{"formula": "lead cadmium telluride (PbCdTe2)", "sg": "R-3m", "case": "(11-20) surface plane, 6.7 Å thick layer", "xc": "GGA-PBE", "remark": "doubtful: the gap is so narrow that the bands may be crossed or inverted", "calculated bandgap energy [eV]": 0.11}
{"formula": "Ag-Ga-Sn compound Ag9GaSn2", "sg": "P-3m1", "xc": "DFT-LDA", "calculated bandgap energy [eV]": 0.00}
{"formula": "yttrium scandium nitride (YScN2)", "sg": "P4/mmm", "case": "(110) surface plane, 4.7 Å thick layer", "xc": "HSE", "calculated bandgap energy [eV]": 1.41}
{"formula": "Te5Se3", "sg": "Pm-3m", "xc": "GGA-PBEsol", "calculated bandgap energy [eV]": 0.00}
{"formula": "lithium indium telluride (LiInTe2)", "sg": "P3m1", "case": "(11-20) surface plane, 4.5 Å thick layer", "xc": "GGA-PBEsol", "calculated bandgap energy [eV]": 2.11, "measured": "bulk LiInTe2 (tetragonal, I-42d): band gap 1.5 eV (direct)"}
{"formula": "Tl2Ga2Se2TeS", "sg": "Fmm2", "xc": "GW (G₀W₀@PBEsol)", "calculated bandgap energy [eV]": 0.80}
{"formula": "ordered Hf0.5Zr0.5S2", "sg": "C2/m", "xc": "HSE", "calculated bandgap energy [eV]": 1.73}
{"formula": "aluminum gallium phosphide (AlGa5P6)", "sg": "Cm", "case": "(010) surface plane, 5.8 Å thick layer", "xc": "GGA-PBE", "calculated bandgap energy [eV]": 0.51}
{"formula": "HgMnO3", "sg": "Pm-3m", "xc": "r²SCAN", "calculated bandgap energy [eV]": 0.00}
{"formula": "scandium aluminum gallium nitride (Sc3AlGaN5)", "sg": "Cmcm", "xc": "GGA-PBE", "calculated bandgap energy [eV]": 0.41}
{"formula": "hafnium zirconium titanium oxide (HfZrTi2O8)", "sg": "P1", "xc": "HSE", "calculated bandgap energy [eV]": 4.49}
{"formula": "indium gallium aluminum arsenide (InGaAlAs3)", "sg": "Imm2", "case": "(010) surface plane, 4.2 Å thick layer", "xc": "PBE0@PBE", "calculated bandgap energy [eV]": 2.73}